Simulation summary

Q: What does DFT-r2SCAN give for an O atom (bonded to 3 Ga; 3.26 Å from the defect) at an O vacancy (charge 0; the missing O was bonded to 1 In, 1 Ga and 1 Zn; nearest metals Ga at 1.5 Å, In at 1.8 Å, Zn at 2.5 Å, Ga at 3.3 Å and Ga at 3.5 Å) in non-crystalline In–Ga–Zn oxide with [In]:[Ga]:[Zn] = 1:4:1 (remark: not checked against measurements; a learned potential made the glass; with the core hole its sign may differ)?
A: The ΔE$_B$(O 1s, initial state) with respect to the pristine-film O average is 0.21 eV and the defect-induced initial-state shift in the O 1s binding energy of the same atom is -0.12 eV.